Calculated properties

crystal	symmetry	functional	remark	E_form [eV/atom]
Rb2Na2SeTe	P4mm	r2SCAN+D3(BJ)	-	-1.3
silver thioarsenate	I-42m, No. 121	HSE06	-	-0.2
Zr6GaSi	P-6m2	N12	-	-0.4
HfTeF2	R3m	PBEsol	-	-2.4
Fr5HF4	I4/m	PET-MAD-S 1.6 (machine-learned potential)	-	-2.2
CoSbTe	P213, No. 198	SCAN	doubtful: it includes the strain energy of another functional's geometry	-0.2
potassium bismuth sulfide	P-3m1, No. 164	PET-OMat-S+D3(BJ) (machine-learned potential)	-	-0.9
ordered In0.25Ga0.5Al0.25	R-3m, No. 166	mBEEF	-	0.1
Rb2Na2HfS4	C222, No. 21	TPSS	doubtful: it includes the strain energy of another functional's geometry	-1.4
GaBiO4	Cmmm, No. 65	LDA	-	-1.3
AlInSi2O7	C2, No. 5	LDA	-	-2.9
Cd2YBiO6	R3, No. 146	vdW-DF-cx	-	-1.9